We ran PBEsol ΔSCF on r²SCAN+rVV10 geometries on a surface Pd atom (bonded to 9 Pd, and to C of the adsorbate; 0.1 Å above the adsorbate-free surface's top heavy atom; one of 2 alike) beside intact adsorbed Mo(CO)6 on bare (111)-oriented palladium surface (θ = 0.95 nm⁻²) (remark: its lab check passed, but had no case like this; at best metastable, as a reacted form is lower) and found that its BE(Pd 3d5/2) relative to the Fermi edge with single-line experimental calibration is 335.80 eV and its Pd 3d5/2 binding energy shift relative to the substrate peak is 0.72 eV.